DFT results

r2SCAN gives Ga<sub>4</sub>Pt<sub>2</sub>NiSr (space group R-3m) an average Bader volume per Sr atom of 20.1 Å^3, an average Bader volume per Ni atom of 12.0 Å^3, an average Bader volume per Pt atom of 23.9 Å^3 and an average Bader volume per Ga atom of 15.9 Å^3. r2SCAN gives AlNi<sub>5</sub>Fe<sub>2</sub> (space group I4/mmm) a closest Fe–Ni contact distance of 2.48 Å, a closest Ni–Al contact distance of 2.50 Å and a closest Ni–Ni contact distance of 2.50 Å.